With rev-vdW-DF2, we obtain for an adlayer of NH on Si-terminated hexagonal MoSi2(10-11) (1.07 nm² cell) (remark: not checked against measurements; the surface itself rearranges; lies above a mixture of thinner and denser layers in rev-vdW-DF2; may be far too high, as forms that rebuild the surface were set aside) a ΔE_f per adsorbate at 16.9 nm^-2 vs. NH3(g) and H2(g), mean of -0.23 eV.

Calculations on an adlayer of RuCp on Ru(10-15) (cell cross-section 1.35 nm^2) with rev-vdW-DF2 (remark: not checked against measurements; a forced packing, past saturation) yield an average formation energy per adsorbate at a coverage of 5.2 nm⁻², relative to bulk Ru and gas-phase CH4 and H2 of 5.49 eV.

With optB88-vdW//rev-vdW-DF2, we obtain for the OH(ads) layer on C49-TiSi2(021) (Si-term., a < c < b) (cell cross-section 1.36 nm^2) (remark: not checked against measurements; the surface itself rearranges) a ΔE_f per adsorbate at 9.6 nm^-2 vs. H2O(g) and H2(g), mean of -1.21 eV, a ΔE_f per adsorbate at 11.1 nm^-2 vs. H2O(g) and H2(g), mean of -1.20 eV and a ΔE_f per adsorbate at 17.7 nm^-2 vs. H2O(g) and H2(g), mean of -1.16 eV.

Calculations on an adlayer of NH on Mo(321) (1.11 nm² cell) with optB88-vdW//rev-vdW-DF2 yield a ΔE_f per adsorbate at 0.9 nm^-2 vs. NH3(g) and H2(g), mean of -1.37 eV, a ΔE_f per adsorbate at 3.6 nm^-2 vs. NH3(g) and H2(g), mean of -1.37 eV, a ΔE_f per adsorbate at 5.4 nm^-2 vs. NH3(g) and H2(g), mean of -1.32 eV, a ΔE_f per adsorbate at 7.2 nm^-2 vs. NH3(g) and H2(g), mean of -1.26 eV, a ΔE_f per adsorbate at 9.0 nm^-2 vs. NH3(g) and H2(g), mean of -1.24 eV and a ΔE_f per adsorbate at 10.8 nm^-2 vs. NH3(g) and H2(g), mean of -1.15 eV.

Calculations on Rh(111) with an adsorbed Me-amd layer (1.01 nm² cell, Me-amd: N,N'-dimethylacetamidinate) with optB88-vdW//rev-vdW-DF2 (remark: not checked against measurements; the surface itself rearranges; at best metastable in rev-vdW-DF2; a forced packing, past saturation) yield a mean formation energy per adsorbate at 5.0 per nm², referenced to CH4(g), NH3(g) and H2(g) of 4.75 eV.

Calculations on atomic C adlayer on Ir(211) (cell cross-section 1.09 nm^2) with optB88-vdW//rev-vdW-DF2 (remark: the surface itself rearranges; lies above a mixture of thinner and denser layers in rev-vdW-DF2) yield a ΔE_f per adsorbate at 9.1 nm^-2 vs. CH4(g) and H2(g), mean of 1.84 eV.

With r2SCAN+rVV10//rev-vdW-DF2, we obtain for an adlayer of atomic C on Co/Si-terminated CoSi2(110) (1.21 nm² cell) (remark: not checked against measurements) a ΔE_f per adsorbate at 0.8 nm^-2 vs. CH4(g) and H2(g), mean of 2.24 eV and a ΔE_f per adsorbate at 2.5 nm^-2 vs. CH4(g) and H2(g), mean of 2.35 eV.